Formula, Symmetry, System, Functional, Remark, Result
CoCuPd8, Cmmm, -, PBEsol, -, volume 13.9 Å^3/atom
cubic Kr, Pm-3n, under an applied pressure of 1.5 GPa, LDA, without LO-TO splitting, highest-frequency Γ mode without LO–TO splitting 139 cm^-1
monoclinic AlCuSeS, Pm, -, optPBE-vdW, doubtful, m_h* (harmonic average over directions) 1.046 m_0
rhombohedral Ta2Ba3O8, R-3m, -, r2SCAN+rVV10, -, formation enthalpy -3.28 eV per atom
HgSn, Pm-3m, -, r2SCAN, -, volumetric mass density 10.28 g/cm^3; unit-cell edge length a 3.722 Å; mean bond length between the Hg site and its 8 nearest neighbours 3.224 Å
orthorhombic MgPb2SSe2, Imm2, uniaxial [100] strain of +1.5%, HSE06, -, calculated min. direct gap 1.710 eV
cubic SnCuTa6, Pm-3, -, r2SCAN, -, volume 17.6 Å^3/atom
L12 Zn3Nb, -, -, PET-OMAD-S (machine-learned potential), -, formation enthalpy -0.18 eV per atom
orthorhombic V2HfC2, Immm, -, r2SCAN, without LO-TO splitting, highest-frequency Γ mode without LO–TO splitting 689 cm^-1
trigonal Sn3Ge8Si, P3m1, -, optB88-vdW, without LO-TO splitting, highest-frequency Γ mode without LO–TO splitting 346 cm^-1
HfPtCuZn, F-43m, on the lattice of TaPtCuZn, HSE06, -, calculated E_g 0.00 eV
orthorhombic CdSr2As2, Cmc21, -, r2SCAN+D4+SOC, doubtful: it includes the strain energy of another functional's geometry, formation enthalpy -1.14 eV per atom
cubic Mo3Ti, Fm-3m, -, PET-OMAD-S (machine-learned potential), -, volume 15.2 Å^3/atom
monoclinic Zn3STe2, Cc, -, Stillinger-Weber (force field), -, Θ_D (elastic) 280.1 K
monoclinic SnHf3O8, C2/m, -, HSE06, -, volumetric mass density 8.688 g/cm^3; mean nearest-neighbour (NN) spacing 2.073 Å; unit-cell edge length a 9.637 Å; lattice parameter b 6.435 Å; lattice parameter c 4.821 Å; β (conventional cell) 90.32 °
MgBeZn2Se4, R3m, -, PBEsol, -, static dielectric constant 9.2
orthorhombic Cd2Zn2SSeTe2, Fmm2, -, PBEsol+D3(BJ)+U, -, volume 25.9 Å^3/atom
CaPdAl6, P4/mmm, -, r2SCAN, -, unit-cell edge length a 4.236 Å; lattice parameter c 8.604 Å; volumetric mass density 3.317 g/cm^3; mean nearest-neighbour (NN) spacing 2.641 Å; minimum distance from Pd to its nearest neighbors 2.557 Å; largest Pd–ligand distance in the first coordination shell 2.557 Å
orthorhombic PtTe, Cmcm, -, r2SCAN, -, mean density of states in a window of roughly ±0.4 eV centred on E_F 0.525 states/eV per atom; maximum phonon frequency at Γ (simulation cell) 156.5 cm^-1
tetragonal Ru5TiSi4, P4/mmm, -, PET-OMat-S (machine-learned potential), -, volume 13.0 Å^3/atom
chalcopyrite MgGeAs2, -, under an applied pressure of 4.5 GPa, HSE06, -, softest optical mode frequency at q = 0 (negative if unstable) 64.63 cm^-1
monoclinic CaH4O2BrCl, Cm, lattice fixed to that of SrH4O2BrCl, HSE06, -, calculated min. direct gap 5.960 eV
tetragonal Zn3La2Sc, P4/mmm, -, r2SCAN, -, formation enthalpy -0.33 eV per atom
tetragonal Pd5Rh, P4/mmm, (100) in-plane biaxial strain of -2%, rev-vdW-DF2, -, mean density of states in a window of roughly ±0.2 eV centred on E_F 1.980 states/eV per atom; strain-induced change in total energy 10.30 meV/atom; ⟨σ_∥⟩ (tension positive) -5.514 GPa